Simulation summary

| crystal | space group | functional | isotropic shear modulus μ (Hill approximation) [GPa] | VRH Young's modulus [GPa] | elastic constant C11 [GPa] | elastic constant C12 [GPa] | elastic constant C13 [GPa] | elastic constant C33 [GPa] |
|---|---|---|---|---|---|---|---|---|
| SrSn2S3 | P-3m1 | PET-MAD-S 1.6 (machine-learned potential) | 30.80 | 77.62 | 92.29 | 30.13 | 39.17 | 83.45 |